{"formula": "ilmenite-type MgSnO₃", "case": "temperature: 300, mass of: Mg, mass: 65.4", "xc": "Boltzmann equation in r2SCAN, with Mg's mass set to 65.4", "mean lattice thermal conductivity at 300 K by the Boltzmann equation in r2SCAN, with one element's mass changed [W/(m K)]": 12.47, "lattice thermal conductivity in its best direction at 300 K by the Boltzmann equation in r2SCAN, with one element's mass changed [W/(m K)]": 12.77, "lattice thermal conductivity in its worst direction at 300 K by the Boltzmann equation in r2SCAN, with one element's mass changed [W/(m K)]": 11.88, "ratio of the best direction's lattice thermal conductivity to the worst's at 300 K by the Boltzmann equation in r2SCAN, with one element's mass changed": 1.08, "mean lattice thermal conductivity with one isotope of each element at 300 K by the Boltzmann equation in r2SCAN, with one element's mass changed [W/(m K)]": 12.76, "mean width of the phonons, as a share of their frequency, at 300 K by the Boltzmann equation in r2SCAN, with one element's mass changed [%]": 1.51}